Simulation summary

Calculations on a 2D sheet of beta-gallium(II) sulfide (P63/mmc) (thickness 1 layer) with optB86b-vdW yield a CBM depth below vacuum of 3.91 eV.

With PBE+D4, we obtain for the (11-20) face of trigonal InGaAlAs3 (P3m1) (4.1 Å thick layer) a CBM depth below vacuum of 3.65 eV.

Calculations on the (11-20) surface of Al5PAs3Sb (R3m) (4.0 Å film) with HSE06 yield a CBM depth below vacuum of 3.46 eV.

Calculations on the (11-20) surface of KCrS2 (R-3m) (7.2 Å film) with GGA-PBEsol yield a CBM depth below vacuum of 3.19 eV.

With GGA-PBE, we obtain for the (010) surface of Al2GaP2As (Imm2) (5.9 Å film) a CBM depth below vacuum of 4.94 eV.

Calculations on the (10-10) face of hexagonal lanthanum scandate (LaScO3) (P63/mmc) (6.5 Å thick layer) with GGA-PBEsol yield a CBM depth below vacuum of 2.06 eV.

Calculations on the (110) face of chalcopyrite copper gallium selenide (8.0 Å thick layer) with HSE06+D3(BJ) yield a CBM depth below vacuum of 3.88 eV. As measured, CuGaSe2 (I-42d) has an electron affinity of 4 eV.

Calculations on the (001) face of monoclinic TiGe2O6 (C2) (11.6 Å thick layer) with RPBE yield a CBM depth below vacuum of 4.64 eV.